Simulation summary

With rSCAN, we obtain for a nanosheet of NbSnS₂Se₂ (cell parameters taken from VSnS₂Se₂) a density of states within about 0.2 eV of the Fermi level of 0.365 states/eV per atom.
Calculations on WAg [Pm-3m] with DFT-PBEsol yield a volume of 16 Å³/atom.
Calculations on Ti₂Sn₃O₁₀ [P4̄2₁m, No. 113] with DFT-PBEsol yield a mean electron mass of 0.37 m_e.
Calculations on 27R-SiC with PW91 yield a computed smallest direct gap of 3.208 eV. Measurements on SiC (cubic, F-43m) find a smallest direct gap of 6.0 eV (300 K).